formula & symmetry & theory & volume [Å³/atom] \\
\hline
triclinic CsCrO3F & P-1 & r2SCAN meta-GGA & 19.4 \\
rhombohedral Pb2LuSbO6 & R3 & r2SCAN meta-GGA & 14.2 \\